Mg5InGa2 (space group Imm2) | r²SCAN | reflectance (450 nm): 81 % | reflectance (550 nm): 81 % | reflectance (633 nm): 79 % | reflectance (650 nm): 79 %
tetragonal Nb1 Ru5 Zr4 (space group P4/mmm) | r²SCAN | reflectance (450 nm): 52 % | reflectance (550 nm): 53 % | reflectance (633 nm): 53 % | reflectance (650 nm): 53 %
hexagonal Os2 U1 (space group P6_3/mmc) | r²SCAN | reflectance (450 nm): 62 % | reflectance (550 nm): 62 % | reflectance (633 nm): 63 % | reflectance (650 nm): 63 %
tetragonal Ge3 La2 Rh4 Sb1 (space group P-4m2) | r²SCAN | reflectance (450 nm): 42 % | reflectance (550 nm): 45 % | reflectance (633 nm): 50 % | reflectance (650 nm): 52 %
hexagonal Mg1 Rh1 Sr1 (space group P-62m) | r²SCAN | reflectance (450 nm): 54 % | reflectance (550 nm): 52 % | reflectance (633 nm): 56 % | reflectance (650 nm): 57 %
monoclinic Ag1 Cl8 Pb2 Sr1 (space group P2/m) | r²SCAN+rVV10 | reflectance (450 nm): 10 % | reflectance (550 nm): 12 % | reflectance (633 nm): 11 % | reflectance (650 nm): 11 %
hexagonal As1 Hf3 P2 (space group P6_3/mmc) | r²SCAN | reflectance (450 nm): 35 % | reflectance (550 nm): 52 % | reflectance (633 nm): 59 % | reflectance (650 nm): 61 %
orthorhombic In1 Sn3 Y2 (space group Cmmm) | r²SCAN | reflectance (450 nm): 58 % | reflectance (550 nm): 57 % | reflectance (633 nm): 59 % | reflectance (650 nm): 60 %
Sr2IrSn2 (space group C2/m) | r²SCAN | reflectance (450 nm): 43 % | reflectance (550 nm): 43 % | reflectance (633 nm): 44 % | reflectance (650 nm): 44 %
cubic H6 Li2 Ni1 Pd1 (space group Fm-3m) | r²SCAN | reflectance (450 nm): 74 % | reflectance (550 nm): 67 % | reflectance (633 nm): 49 % | reflectance (650 nm): 48 %
YRu4Si2 (space group P42/mnm) | r²SCAN | reflectance (450 nm): 58 % | reflectance (550 nm): 60 % | reflectance (633 nm): 61 % | reflectance (650 nm): 60 %
Y5Ag2Si2 (space group Cmce) | r²SCAN | reflectance (450 nm): 46 % | reflectance (550 nm): 45 % | reflectance (633 nm): 50 % | reflectance (650 nm): 50 %
tetragonal Sc3 Y2 (space group I4/mmm) | r²SCAN | reflectance (450 nm): 44 % | reflectance (550 nm): 50 % | reflectance (633 nm): 54 % | reflectance (650 nm): 56 %
monoclinic As3 P2 Se1 Y6 (space group C2/m) | r²SCAN | reflectance (450 nm): 34 % | reflectance (550 nm): 34 % | reflectance (633 nm): 33 % | reflectance (650 nm): 33 %
tetragonal In4 Sr5 Zn1 (space group P4/mmm) | r²SCAN | reflectance (450 nm): 60 % | reflectance (550 nm): 59 % | reflectance (633 nm): 61 % | reflectance (650 nm): 62 %
V4BC2 (space group Cmcm) | r²SCAN | reflectance (450 nm): 46 % | reflectance (550 nm): 53 % | reflectance (633 nm): 56 % | reflectance (650 nm): 56 %
hexagonal Co1 Ga5 Sc3 (space group P-62m) | r²SCAN | reflectance (450 nm): 49 % | reflectance (550 nm): 54 % | reflectance (633 nm): 56 % | reflectance (650 nm): 55 %
monoclinic Ag1 Al1 Ca2 (space group P2_1/m) | r²SCAN | reflectance (450 nm): 63 % | reflectance (550 nm): 70 % | reflectance (633 nm): 72 % | reflectance (650 nm): 73 %
MgNi2Ga5 (space group Immm) | r²SCAN | reflectance (450 nm): 54 % | reflectance (550 nm): 60 % | reflectance (633 nm): 64 % | reflectance (650 nm): 63 %
monoclinic Pd3 Rh1 Zr4 (space group Pm) | r²SCAN | reflectance (450 nm): 43 % | reflectance (550 nm): 52 % | reflectance (633 nm): 54 % | reflectance (650 nm): 55 %
trigonal C1 Sb6 Ti10 (space group P-31m) | r²SCAN | reflectance (450 nm): 45 % | reflectance (550 nm): 48 % | reflectance (633 nm): 49 % | reflectance (650 nm): 50 %
Ti2TlC MAX phase | r²SCAN | reflectance (450 nm): 45 % | reflectance (550 nm): 53 % | reflectance (633 nm): 54 % | reflectance (650 nm): 54 %
Sc2Rh5SiB2 (space group P4/mbm) | r²SCAN | reflectance (450 nm): 43 % | reflectance (550 nm): 48 % | reflectance (633 nm): 47 % | reflectance (650 nm): 47 %
tetragonal Mn2 Sc1 Sn2 (space group I4/mmm) | r²SCAN | reflectance (450 nm): 45 % | reflectance (550 nm): 48 % | reflectance (633 nm): 50 % | reflectance (650 nm): 51 %
Ca4GaSn3 (space group Pmm2) | r²SCAN | reflectance (450 nm): 47 % | reflectance (550 nm): 47 % | reflectance (633 nm): 42 % | reflectance (650 nm): 42 %
La3PdSn3Ge2 (space group P-62m) | r²SCAN | reflectance (450 nm): 53 % | reflectance (550 nm): 52 % | reflectance (633 nm): 56 % | reflectance (650 nm): 56 %
Sc2InAl2 (space group P4/mbm) | r²SCAN | reflectance (450 nm): 54 % | reflectance (550 nm): 51 % | reflectance (633 nm): 53 % | reflectance (650 nm): 53 %
tetragonal Ca2 In1 Sn2 (space group P4/mbm) | r²SCAN | reflectance (450 nm): 51 % | reflectance (550 nm): 52 % | reflectance (633 nm): 50 % | reflectance (650 nm): 49 %
SrLaZn4 (space group Pmmm) | r²SCAN | reflectance (450 nm): 59 % | reflectance (550 nm): 62 % | reflectance (633 nm): 67 % | reflectance (650 nm): 69 %
hexagonal O3 Ru1 Sr1 (space group P6_3/mmc) | r²SCAN | reflectance (450 nm): 14 % | reflectance (550 nm): 15 % | reflectance (633 nm): 22 % | reflectance (650 nm): 23 %
orthorhombic Al2 Ga3 Sc3 (space group Cmcm) | r²SCAN | reflectance (450 nm): 48 % | reflectance (550 nm): 51 % | reflectance (633 nm): 52 % | reflectance (650 nm): 53 %
tetragonal Cu1 Ir4 La2 Sn3 (space group P-4m2) | r²SCAN | reflectance (450 nm): 50 % | reflectance (550 nm): 49 % | reflectance (633 nm): 54 % | reflectance (650 nm): 56 %